First-principles data

We ran r2SCAN+rVV10 on the Ga2PdLu(1 1 2) surface (Cmcm) and found that its specific surface energy is 1.6 J/m2. When the melilite-type Be2Er2SiO7(1 1 1) surface is calculated with r²SCAN (remark: may be polar), the specific surface energy is 1.7 J/m2. We ran r2SCAN+rVV10 on the GaZnAgTe3(1 0 0) surface (Cm) (remark: may be polar) and found that its specific surface energy is 0.5 J/m2. When the WSc2O6(2 0 1) surface (P4_2/mnm) is calculated with r²SCAN, the specific surface energy is 1.2 J/m2. When the BiSn2Ga(01-12) surface (R3m) is calculated with r²SCAN, the specific surface energy is 0.5 J/m2. We ran r²SCAN on the ZrSc3N3(1 0 0) surface (I-43m) and found that its specific surface energy is 1.4 J/m2. We ran r²SCAN on the (100) surface of CaMg4Au2 (P42/mnm) and found that its specific surface energy is 0.8 J/m2. We ran r²SCAN on the MnBaAsF(0 0 1) surface (P4/nmm) (remark: may be polar) and found that its specific surface energy is 1.4 J/m2.